Within HSE06 on r2SCAN geometries, an O atom (bonded to 1 In, 1 Ga and 2 Zn; 2.58 Å from the defect) at an O vacancy holding two H (charge 0; as two H on metals; the missing O was bonded to 3 In and 1 Zn; nearest metals Zn at 1.9 Å, In at 2.2 Å, In at 2.2 Å, In at 2.3 Å and Zn at 3.0 Å) in a-InGaZnO4 (remark: such values missed their lab check; a learned potential made the glass) is found to have a ¹⁷O C_Q of 3.79 MHz.